La3Ni2Sn7 [Cmmm] by DFT-r2SCAN -> first-neighbor distance r(Ni–Sn) 2.51 Å, first-neighbor distance r(La–Sn) 3.28 Å
Fe2CoGe [P4/mmm] by DFT-r2SCAN -> occupation n_3d per Fe atom 6.7, occupied Fe 3d band centre relative to E$_F$ -3.22 eV, occupation n_3d per Co atom 7.8, occupied Co 3d band centre relative to E$_F$ -2.89 eV, occupation n_4s per Ge atom 1.5, occupied Ge 4s band centre relative to E$_F$ -10.03 eV
Ca$_2$Hf$_3$S$_8$ [No. 12] by DFT-r2SCAN -> Pugh's ratio B/G 2.45, longitudinal sound velocity 4.47 km s⁻¹, shear sound velocity 2.30 km s⁻¹, average sound speed v$_{avg}$ 2.57 km s⁻¹, θ$_D$ 265 K, lower limit of lattice thermal conductivity 0.61 W/mK
Ba3Hf2TiO9 [P-3m1] by DFT-r2SCAN -> m$_e$* (DOS) 2.8 m₀, effective density of states in the conduction band at 300 K 1.1e+20 cm⁻³, spacing of the two lowest CBs 0.00 eV, effective mass of holes 2.1 m₀, m*$_{DOS}$,h 6.5 m₀, effective DOS N$_v$ (T = 300 K) 4.2e+20 cm⁻³